Calculated properties

With r2SCAN+rVV10, we obtain for MnNiS2 [P6_3/mmc] a density ρ of 4.83 g/cm³, an energy above the lowest-energy combination of other phases of 11 meV per atom and an atomization energy per atom of 4.42 eV per atom. With r2SCAN+rVV10, we obtain for OsRhYS5 [P-1] a density ρ of 6.63 g/cm³, an energy above the lowest-energy combination of other phases of 97 meV per atom, an atomization energy per atom of 5.33 eV per atom and a density of states at the Fermi level of 0.07 per eV per atom. With r2SCAN, we obtain for tetragonal perovskite TcSrO3 a density ρ of 6.27 g/cm³, an energy above the lowest-energy combination of other phases of -60 meV per atom and an atomization energy per atom of 5.74 eV per atom. Calculations on VCu2S2 [P-1] with r2SCAN+rVV10 yield a density ρ of 5.35 g/cm³, an energy above the lowest-energy combination of other phases of 125 meV per atom, an atomization energy per atom of 4.49 eV per atom and a density of states at the Fermi level of 0.23 per eV per atom.